Computed values

tetragonal copper niobium oxide (Cu3NbO4) (I-42m), (110) surface by DFT-r2SCAN → VBM depth below vacuum 5.5 eV
monoclinic iridium platinum silicide (Ir2Pt4Si5) (P2_1/m) by DFT-r2SCAN → density ρ 13.13 g/cc, cohesive energy 6.17 eV/atom, electronic DOS g(EF) 0.263 per eV per atom
hexagonal MnAl3 intermetallic (P-6m2) by DFT-r2SCAN → density ρ 3.77 g/cc, signed distance to the hull of all other phases (positive above) 66 meV/atom, cohesive energy 3.66 eV/atom, electronic DOS g(EF) 0.33 per eV per atom [experiment: MnAl3 (phase not stated): density 3.896 g/cm³ (X-ray)]
tetragonal ordered Hf0.5Ti1.5As (I4mm) by DFT-r2SCAN → magnetization M 0.0 μB/atom